At the DFT-r2SCAN level, the 90° Shockley partial dislocation in aluminum arsenide (#216) (Burgers vector 1/6⟨112⟩, line along ⟨110⟩, glide plane (111), core structure: glide set, with the single-period reconstruction, dipole array with cores 20 Å apart) (remark: not checked against measurements) shows a lowest change in an atom's Voronoi volume from the bulk (at the Al core) of -5.4 % and a highest change in an atom's Voronoi volume from the bulk (at the Al core) of 6.7 %.
According to DFT-PBEsol, the 0° (screw) 1/2⟨111⟩ dislocation in niobium (#229) (Burgers vector 1/2⟨111⟩, line along ⟨111⟩, dipole array with cores 24 Å apart) (remark: not checked against measurements) has a lowest change in an atom's Voronoi volume from the bulk (at the core) of -0.4 % and a highest change in an atom's Voronoi volume from the bulk (at the core) of 2.8 %.
According to DFT-PBEsol, the 60° dislocation with Burgers vector 1/2⟨110⟩ in silver (#225) (Burgers vector 1/2⟨110⟩, line along ⟨110⟩, glide plane (111), dipole array with cores 25 Å apart) (remark: not checked against measurements) has a lowest change in an atom's Voronoi volume from the bulk (at the core) of -2.2 %, a highest change in an atom's Voronoi volume from the bulk (at the core) of 5.8 % and a width holding 25% to 75% of the edge component's slip of 12.4 Å.
According to DFT-r2SCAN, the perfect dislocation of 60° character in boron arsenide (#216) (Burgers vector 1/2⟨110⟩, line along ⟨110⟩, glide plane (111), core structure: glide set, with a 5/7 ring and a single period, dipole array with cores 17 Å apart) (remark: not checked against measurements) has a lowest change in an atom's Voronoi volume from the bulk (at the As core) of -8.2 % and a highest change in an atom's Voronoi volume from the bulk (at the As core) of 24.0 %.
According to DFT-PBEsol, the 71° mixed 1/2⟨111⟩ dislocation in molybdenum (#229) (Burgers vector 1/2⟨111⟩, line along ⟨111⟩, glide plane (110), dipole array with cores 22 Å apart) (remark: not checked against measurements) has a lowest change in an atom's Voronoi volume from the bulk (at the core) of -4.9 %, a highest change in an atom's Voronoi volume from the bulk (at the core) of 12.7 % and a width holding 25% to 75% of the edge component's slip of 5.3 Å.